r2SCAN predicts that orthorhombic ZnSn₂PbTe₄ (Pmm2, #25) (remark: doubtful: two programs disagree under PBEsol) has a maximum distance from Te to its first-shell neighbors of 3.515 Å.

EAM (force field) gives tetragonal CuPt₄Ni₃ (P4/mmm, #123) (+1% uniaxial deformation along [001]) an E(ε) − E(0) of 0.283 meV atom⁻¹ and a stress along the uniaxial loading direction (positive for tension) of 0.732 GPa.

PBEsol+D3 predicts that orthorhombic ordered Cd₀.₅Hg₀.₅S₀.₅Se₀.₅ (Pmm2, #25) has a theoretical bandgap of 0.00 eV.

EAM (force field) predicts that PdFe (Pm-3m) (remark: not the ground state) has a mean atomic volume of 13.1 Å3/atom.

LDA predicts that orthorhombic Ni₃Fe₈Mn (Pmmm, #47) (constrained to the MnFe₈Pd₃ lattice) has a net magnetization of 2.16 μB per atom.

HISS gives orthorhombic TiMnCu₂S₄ (Fmm2, #42) a largest single-site spin moment (m_max) of 4.515 μ_B.

PBE0-1/3 gives monoclinic HgAg₂SiSTe₃ (Cm, #8) a theoretical minimum direct band gap of 2.246 eV.

LDA gives moganite (silicon(IV) oxide) (C2/c, #15) (+4.5% shear, axes [010] and [001]) a theoretical bandgap of 5.81 eV. In the lab, unstrained SiO2 (hexagonal, P3121) shows a band gap of 8.9 eV (direct).

HSE06 predicts that KRb5Ag2Br4 (C2/m) (-2.25% uniaxial strain along [100]) has a lattice constant a of 8.446 Å, a unit cell dimension b of 15.20 Å, a length of lattice vector c of 8.711 Å, a mass density of 3.165 g/cm3, an average nearest-neighbor distance of 3.460 Å and a minimum first-shell coordination distance d_min of Rb of 3.449 Å.

r2SCAN+D3(BJ) gives TiPtS4 (P2/m) a lattice constant a of 5.644 Å, a unit cell dimension b of 3.483 Å, a length of lattice vector c of 5.830 Å, a mass density of 5.381 g/cm3, an average nearest-neighbor distance of 2.403 Å and a lattice parameter β (conventional cell) of 91.41 degrees.

HSE06 gives hexagonal Ni₆TiGe₆ (P6/mmm, #191) a net magnetization of 0.25 μB per atom.

vdW-DF-cx predicts that AgBi2S3Cl (P21/m) has a theoretical bandgap of 0.58 eV.